r²SCAN predicts that CaGa<sub>2</sub>Se<sub>4</sub>O<sub>12</sub> (P-1) has an elastic shear modulus of 35.8 GPa, a Young modulus of 90.7 GPa, a Poisson's ratio of 0.26, a mass density of 4.55 g/cm3, a hydrostatic bulk modulus of 61.5 GPa and a universal elastic anisotropy index of 0.67.
r²SCAN predicts that AlNb3(AsO4)6 (R3) has an average QTAIM charge of Al of 2.63 e, an average QTAIM charge of Nb of 3.01 e, an average QTAIM charge of As of 2.94 e and an average QTAIM charge of O of -1.22 e.
r²SCAN predicts that CuSrBaGe<sub>2</sub>Si (Fmmm) has an average QTAIM atomic volume of Ba of 27.1 Å^3, an average QTAIM atomic volume of Sr of 20.5 Å^3, an average QTAIM atomic volume of Cu of 20.8 Å^3, an average QTAIM atomic volume of Ge of 27.4 Å^3 and an average QTAIM atomic volume of Si of 26.1 Å^3.
r²SCAN+rVV10 shifted to the HSE06 gap gives C14H18Cl2N2S2 (P21/c) a n (E ∥ b, λ = 589 nm) of 1.66, a principal index of refraction at λ = 589 nm with vibration direction 8° from c of 1.84 and a principal refractive index at 589 nm (axis close to the bc-plane normal) of 1.90.
r²SCAN predicts that SnFeMnTi (F-43m) has a ΔE<sub>f</sub> of -0.18 eV per atom.
r²SCAN gives Ga<sub>4</sub>La<sub>2</sub>Ba<sub>6</sub>O<sub>15</sub> (Cc) an average QTAIM charge of Ba of 1.56 e, an average QTAIM charge of La of 2.13 e, an average QTAIM charge of Ga of 1.84 e and an average QTAIM charge of O of -1.40 e.
r²SCAN gives Na<sub>3</sub>EuC<sub>3</sub>O<sub>9</sub> (Ama2) a CBM effective mass of 24.00 mₑ.
r²SCAN gives Rh<sub>4</sub>La<sub>2</sub>AsP<sub>3</sub> (P-4m2) a ΔE<sub>f</sub> of -1.17 eV per atom.
r²SCAN shifted to the HSE06 gap+SOC gives FrI2F (P4/mmm, no. 123) a long-wavelength refractive index of 2.01, an electronic dielectric constant of 4.04, a n at 589 nm of 2.16, a birefringence Δn at long wavelengths of 0.811, a birefringence (λ = 589 nm) of 1.105 and a direct absorption onset at α = 1 μm⁻¹ of 2.51 eV.
GW (G0W0 from r²SCAN) gives cubic perovskite strontium metasilicate a theoretical smallest direct band-gap energy E<sub>g</sub>,dir of 6.62 eV, a quasiparticle residue at the top of the valence band of 0.81, a QP renormalization factor Z<sub>CBM</sub> of 0.85, a theoretical band gap with SOC of 5.87 eV and a theoretical lowest direct bandgap including spin-orbit interaction of 6.59 eV.
r²SCAN gives Ga<sub>2</sub>AgSr (Cmcm) a ΔE<sub>f</sub> of -0.38 eV per atom.
r²SCAN predicts that ZnIn12Bi3 (P4/mmm) has a 3d-projected electron count per Zn site in the occupied bands of 10, a band center ε_3d − E<sub>F</sub> of occupied Zn states of -7.34 eV, a 5s-projected electron count per In site in the occupied bands of 1.4, a band center ε_5s − E<sub>F</sub> of occupied In states of -4.44 eV, a 5p-projected electron count per In site in the occupied bands of 1.7 and a band center ε_5p − E<sub>F</sub> of occupied In states of -3.63 eV.